bare Pt(111), surface Pt atom (bonded to 9 Pt, and to Cl of the adsorbate; level with the adsorbate-free surface's top heavy atom; one of 3 alike) beside the adsorbed product of the step TiCl4 → TiCl3* + Cl*, coverage 0.94 per nm² by r²SCAN+rVV10 (remark: the program warned about the relaxation's electronic state; the product may have lower forms) → shortest Pt–Pt bond 2.68 Å, longest Pt–Pt bond length 3.00 Å, Pt–Cl(ads) bond length 2.48 Å